Calculated properties

Sr₂LaF₈ (strontium lanthanum fluoride) in Immm by r²SCAN + SOC => magnetic anisotropy energy density 0.016 MJ/m³, MCA energy 0.0076 meV per magnetic atom, spin magnetisation 0.08 T
BiScIrO₆ (bismuth scandium iridium oxide) in P3̄1c by r²SCAN + SOC => magnetic anisotropy energy density 3.92 MJ/m³, MCA energy 2.9 meV per magnetic atom